Formula  Space group  Case  Method  Result
Hg<sub>5</sub>ZnS<sub>3</sub>Se<sub>3</sub>  P3m1, trigonal  P substitutional on S (site 3 of 3), 1 of 9 replaced  mBEEF  calculated E<sub>gap</sub> (HOMO-LUMO) 0.000 eV
Sc<sub>4</sub>RhZnGa<sub>2</sub>  R-3m, rhombohedral  neutral antisite Ga on the Rh sublattice, supercell size: 32 atoms  r2SCAN-L  average DOS within approximately ±0.4 eV of the Fermi level 0.538 states/eV per atom
Y<sub>2</sub>PtGa<sub>8</sub>  P4/mmm, tetragonal  neutral interstitial C, supercell size: 44 atoms  DFT-HSE06  average DOS within approximately ±0.4 eV of the Fermi level 0.270 states/eV per atom
ZrPdSi  Pnma, orthorhombic  neutral antisite Si on the Pd sublattice, supercell size: 24 atoms  DFT-HSE06  calculated E<sub>gap</sub> (HOMO-LUMO) 0.000 eV
CsLiCdO<sub>2</sub>  P-1, triclinic  (010) surface plane, 22.5 Å thick  SCAN+rVV10  calculated minimum vertical band gap 1.756 eV
TaNbWSi<sub>6</sub>  Fmm2, orthorhombic  (010) surface plane, 8.0 Å thick  DFT-HSE06  calculated band gap 0.0 eV
Sc<sub>2</sub>Cu<sub>2</sub>Sn  Cmmm, orthorhombic  (100) surface plane, 8.3 Å thick  DFT-r2SCAN  γ<sub>surf</sub> 1.7 J/m^2
LaScAl<sub>2</sub>  Fm-3m, cubic  neutral La vacancy defect, supercell size: 32 atoms  DFT-r2SCAN  average DOS within approximately ±0.4 eV of the Fermi level 0.602 states/eV per atom